Computed values

Pb2CuZnO4 (P4/mmm), lattice fixed to that of Pb2CuCdO4 by GGA-PBE -> avg. NN distance r_NN 2.055 Å, mean distance d_avg of the 2 nearest atoms from the Zn site 1.783 Å